Calculated properties

Task: estimate the LAK result for Nb2Pd3Pt (Pmm2, #25) (+1.5% biaxial strain in the (100) plane).
Answer: DOS near EF (about ±0.2 eV) 0.586 states/eV per atom